When Rb<sub>2</sub>CuHgBr<sub>6</sub> (space group P2<sub>1</sub>/c) is calculated with r2SCAN+U+rVV10, the zz component of the Rb electric-field-gradient tensor in its principal axis system is 1.79 ×10²¹ V/m², the quadrupole asymmetry parameter for rubidium is 0.94, the modulus of the rubidium nuclear quadrupole coupling e²Qq/h is 5.77 MHz, the maximum rubidium nuclear quadrupole resonance (NQR) frequency is 3.29 MHz, the zz component of the Cu electric-field-gradient tensor in its principal axis system is -7.98 ×10²¹ V/m² and the quadrupole asymmetry parameter for copper is 0.01.
When La<sub>6</sub>RhO<sub>12</sub> (space group R-3) is calculated with r²SCAN, the zz component of the La electric-field-gradient tensor in its principal axis system is -19.8 ×10²¹ V/m², the quadrupole asymmetry parameter for lanthanum is 0.57, the modulus of the lanthanum nuclear quadrupole coupling e²Qq/h is 98.8 MHz, the maximum lanthanum nuclear quadrupole resonance (NQR) frequency is 20.5 MHz, the zz component of the Rh electric-field-gradient tensor in its principal axis system is 1.63 ×10²¹ V/m² and the quadrupole asymmetry parameter for rhodium is 0.00.
We ran r2SCAN+U+rVV10 on FeBr<sub>2</sub> (space group C2/m) and found that its zz component of the Fe electric-field-gradient tensor in its principal axis system is 20.0 ×10²¹ V/m², its quadrupole asymmetry parameter for iron is 0.08, its zz component of the Br electric-field-gradient tensor in its principal axis system is -4.30 ×10²¹ V/m², its quadrupole asymmetry parameter for bromine is 0.28, its modulus of the bromine nuclear quadrupole coupling e²Qq/h is 32.1 MHz and its maximum bromine nuclear quadrupole resonance (NQR) frequency is 16.3 MHz.
We ran r2SCAN+rVV10 on CsNa<sub>2</sub>AlSb<sub>2</sub> (space group Ibam) and found that its zz component of the Sb electric-field-gradient tensor in its principal axis system is 14.7 ×10²¹ V/m², its quadrupole asymmetry parameter for antimony is 0.41, its modulus of the antimony nuclear quadrupole coupling e²Qq/h is 193 MHz and its maximum antimony nuclear quadrupole resonance (NQR) frequency is 56.0 MHz.
We ran r²SCAN on Mg<sub>8</sub>AuZn<sub>2</sub> (space group C2/m) and found that its zz component of the Zn electric-field-gradient tensor in its principal axis system is 1.73 ×10²¹ V/m², its quadrupole asymmetry parameter for zinc is 0.79, its modulus of the zinc nuclear quadrupole coupling e²Qq/h is 5.11 MHz and its maximum zinc nuclear quadrupole resonance (NQR) frequency is 1.40 MHz.
We ran r²SCAN on Ba2Mg3AlGe4 (space group P-4m2) and found that its zz component of the Ba electric-field-gradient tensor in its principal axis system is -1.39 ×10²¹ V/m², its quadrupole asymmetry parameter for barium is 0.84, its modulus of the barium nuclear quadrupole coupling e²Qq/h is 7.93 MHz, its maximum barium nuclear quadrupole resonance (NQR) frequency is 4.41 MHz, its zz component of the Al electric-field-gradient tensor in its principal axis system is -0.13 ×10²¹ V/m² and its quadrupole asymmetry parameter for aluminum is 0.00.
We ran r2SCAN+rVV10 on Ra<sub>2</sub>Ag<sub>3</sub>CuSn<sub>2</sub>S<sub>8</sub> (space group P1) and found that its zz component of the Cu electric-field-gradient tensor in its principal axis system is -7.90 ×10²¹ V/m², its quadrupole asymmetry parameter for copper is 0.93, its modulus of the copper nuclear quadrupole coupling e²Qq/h is 42.0 MHz and its maximum copper nuclear quadrupole resonance (NQR) frequency is 23.8 MHz.
When MnIr<sub>2</sub>Ga<sub>4</sub> (space group R-3m) is calculated with r²SCAN, the zz component of the Mn electric-field-gradient tensor in its principal axis system is 0.80 ×10²¹ V/m², the quadrupole asymmetry parameter for manganese is 0.00, the modulus of the manganese nuclear quadrupole coupling e²Qq/h is 6.36 MHz and the maximum manganese nuclear quadrupole resonance (NQR) frequency is 1.91 MHz.
We ran r²SCAN on CuAg<sub>4</sub> (space group P4/nmm) and found that its zz component of the Cu electric-field-gradient tensor in its principal axis system is 0.21 ×10²¹ V/m², its quadrupole asymmetry parameter for copper is 0.00, its modulus of the copper nuclear quadrupole coupling e²Qq/h is 1.12 MHz and its maximum copper nuclear quadrupole resonance (NQR) frequency is 0.562 MHz.
When FeScO<sub>3</sub> (space group Pnma) is calculated with r2SCAN+U, the zz component of the Fe electric-field-gradient tensor in its principal axis system is 3.66 ×10²¹ V/m², the quadrupole asymmetry parameter for iron is 0.70, the zz component of the Sc electric-field-gradient tensor in its principal axis system is -4.71 ×10²¹ V/m², the quadrupole asymmetry parameter for scandium is 0.95, the modulus of the scandium nuclear quadrupole coupling e²Qq/h is 25.1 MHz and the maximum scandium nuclear quadrupole resonance (NQR) frequency is 4.85 MHz.
When LiInSnCl<sub>6</sub> (space group P-31c) is calculated with r2SCAN+rVV10, the zz component of the Li electric-field-gradient tensor in its principal axis system is -0.005 ×10²¹ V/m², the quadrupole asymmetry parameter for lithium is 0.00, the modulus of the lithium nuclear quadrupole coupling e²Qq/h is 0.0052 MHz, the maximum lithium nuclear quadrupole resonance (NQR) frequency is 0.0026 MHz, the zz component of the In electric-field-gradient tensor in its principal axis system is 0.50 ×10²¹ V/m² and the quadrupole asymmetry parameter for indium is 0.00.
We ran r²SCAN on TcRu (space group P-6m2) and found that its zz component of the Tc electric-field-gradient tensor in its principal axis system is -1.24 ×10²¹ V/m², its quadrupole asymmetry parameter for technetium is 0.00, its modulus of the technetium nuclear quadrupole coupling e²Qq/h is 3.87 MHz, its maximum technetium nuclear quadrupole resonance (NQR) frequency is 0.645 MHz, its zz component of the Ru electric-field-gradient tensor in its principal axis system is -2.36 ×10²¹ V/m² and its quadrupole asymmetry parameter for ruthenium is 0.00.
When Pb<sub>2</sub>(HF<sub>2</sub>)(PF<sub>6</sub>)F<sub>2</sub> (space group P-1) is calculated with r2SCAN+rVV10, the zz component of the Pb electric-field-gradient tensor in its principal axis system is -16.9 ×10²¹ V/m², the quadrupole asymmetry parameter for lead is 0.76, the zz component of the P electric-field-gradient tensor in its principal axis system is -0.159 ×10²¹ V/m², the quadrupole asymmetry parameter for phosphorus is 0.87, the zz component of the H electric-field-gradient tensor in its principal axis system is 0.88 ×10²¹ V/m² and the quadrupole asymmetry parameter for hydrogen is 0.23.
When Ba<sub>2</sub>CuZnMn<sub>2</sub>F<sub>14</sub> (space group C2/c) is calculated with r2SCAN+U, the zz component of the Mn electric-field-gradient tensor in its principal axis system is -6.92 ×10²¹ V/m², the quadrupole asymmetry parameter for manganese is 0.59, the modulus of the manganese nuclear quadrupole coupling e²Qq/h is 55.2 MHz and the maximum manganese nuclear quadrupole resonance (NQR) frequency is 15.6 MHz.
When CaAg4Si2 (space group Cmmm) is calculated with r²SCAN, the zz component of the Ca electric-field-gradient tensor in its principal axis system is 0.35 ×10²¹ V/m², the quadrupole asymmetry parameter for calcium is 0.44, the modulus of the calcium nuclear quadrupole coupling e²Qq/h is 0.345 MHz, the maximum calcium nuclear quadrupole resonance (NQR) frequency is 0.072 MHz, the zz component of the Si electric-field-gradient tensor in its principal axis system is 1.21 ×10²¹ V/m² and the quadrupole asymmetry parameter for silicon is 0.10.
When LaMnNi<sub>4</sub> (space group Cmmm) is calculated with r²SCAN, the zz component of the La electric-field-gradient tensor in its principal axis system is 7.20 ×10²¹ V/m², the quadrupole asymmetry parameter for lanthanum is 0.10, the modulus of the lanthanum nuclear quadrupole coupling e²Qq/h is 35.8 MHz, the maximum lanthanum nuclear quadrupole resonance (NQR) frequency is 7.67 MHz, the zz component of the Mn electric-field-gradient tensor in its principal axis system is 7.24 ×10²¹ V/m² and the quadrupole asymmetry parameter for manganese is 0.94.
When Mg<sub>4</sub>NiSb (space group Immm) is calculated with r²SCAN, the zz component of the Ni electric-field-gradient tensor in its principal axis system is 2.95 ×10²¹ V/m², the quadrupole asymmetry parameter for nickel is 0.19, the modulus of the nickel nuclear quadrupole coupling e²Qq/h is 11.5 MHz, the maximum nickel nuclear quadrupole resonance (NQR) frequency is 5.81 MHz, the zz component of the Sb electric-field-gradient tensor in its principal axis system is 12.7 ×10²¹ V/m² and the quadrupole asymmetry parameter for antimony is 0.51.
When C<sub>3</sub>H<sub>9</sub>AlO<sub>9</sub> (space group R-3) is calculated with r2SCAN+rVV10, the zz component of the Al electric-field-gradient tensor in its principal axis system is -0.086 ×10²¹ V/m², the quadrupole asymmetry parameter for aluminum is 0.00, the modulus of the aluminum nuclear quadrupole coupling e²Qq/h is 0.305 MHz, the maximum aluminum nuclear quadrupole resonance (NQR) frequency is 0.091 MHz, the zz component of the C electric-field-gradient tensor in its principal axis system is 4.35 ×10²¹ V/m² and the quadrupole asymmetry parameter for carbon is 0.56.
We ran r²SCAN on Y3RuGe3 (space group C2/m) and found that its zz component of the Ru electric-field-gradient tensor in its principal axis system is -4.20 ×10²¹ V/m², its quadrupole asymmetry parameter for ruthenium is 0.70, its modulus of the ruthenium nuclear quadrupole coupling e²Qq/h is 46.7 MHz and its maximum ruthenium nuclear quadrupole resonance (NQR) frequency is 13.0 MHz.
When C13H10ClNO (space group P-1) is calculated with r2SCAN+rVV10, the zz component of the O electric-field-gradient tensor in its principal axis system is -15.2 ×10²¹ V/m², the quadrupole asymmetry parameter for oxygen is 0.25, the modulus of the oxygen nuclear quadrupole coupling e²Qq/h is 9.41 MHz, the maximum oxygen nuclear quadrupole resonance (NQR) frequency is 2.79 MHz, the zz component of the N electric-field-gradient tensor in its principal axis system is -7.34 ×10²¹ V/m² and the quadrupole asymmetry parameter for nitrogen is 0.26.
When RbAgVTe3 (space group P21/m) is calculated with r2SCAN+rVV10, the zz component of the V electric-field-gradient tensor in its principal axis system is 3.50 ×10²¹ V/m², the quadrupole asymmetry parameter for vanadium is 0.04, the modulus of the vanadium nuclear quadrupole coupling e²Qq/h is 4.40 MHz and the maximum vanadium nuclear quadrupole resonance (NQR) frequency is 0.943 MHz.
When CsAgScTe<sub>3</sub> (space group P2<sub>1</sub>/m) is calculated with r2SCAN+rVV10, the zz component of the Sc electric-field-gradient tensor in its principal axis system is -1.60 ×10²¹ V/m², the quadrupole asymmetry parameter for scandium is 0.75, the modulus of the scandium nuclear quadrupole coupling e²Qq/h is 8.49 MHz and the maximum scandium nuclear quadrupole resonance (NQR) frequency is 1.71 MHz.
When TbNiAl<sub>2</sub> (space group Cmcm) is calculated with r²SCAN, the zz component of the Ni electric-field-gradient tensor in its principal axis system is 2.99 ×10²¹ V/m², the quadrupole asymmetry parameter for nickel is 0.18, the modulus of the nickel nuclear quadrupole coupling e²Qq/h is 11.7 MHz, the maximum nickel nuclear quadrupole resonance (NQR) frequency is 5.89 MHz, the zz component of the Al electric-field-gradient tensor in its principal axis system is 2.21 ×10²¹ V/m² and the quadrupole asymmetry parameter for aluminum is 0.16.
When paraelectric BaAl<sub>2</sub>O<sub>4</sub> is calculated with r²SCAN, the zz component of the Ba electric-field-gradient tensor in its principal axis system is -12.9 ×10²¹ V/m², the quadrupole asymmetry parameter for barium is 0.00, the modulus of the barium nuclear quadrupole coupling e²Qq/h is 73.6 MHz, the maximum barium nuclear quadrupole resonance (NQR) frequency is 36.8 MHz, the zz component of the Al electric-field-gradient tensor in its principal axis system is 0.69 ×10²¹ V/m² and the quadrupole asymmetry parameter for aluminum is 0.00.